First-principles data

According to SCAN, ZrHfCr2N4 [#65] (-3% isotropic strain within the (001) plane) has a net magnetic moment of 0.68 μB/atom.
At the AM05 level, Fe4Co3Pd [P4/mmm] shows a net magnetic moment of 2.05 μB/atom.
According to r²SCAN, Nd2O2Se [P-3m1] (+2% biaxial strain in the (0001) plane) has a net magnetic moment of 1.20 μB/atom.
At the AM05 level, CrRb3Br6 [#139] (at 2 gigapascals) shows a net magnetic moment of 0.30 μB/atom.